Calculated properties

Formula	Symmetry	Functional	Remark	Mixing enthalpy with respect to R3m GeBi2Se4 and R3m GeSb2Se4 [meV/atom]
GeBiSbSe4	Pm	HSE03	doubtful: it includes the strain energy of another functional's geometry	0.699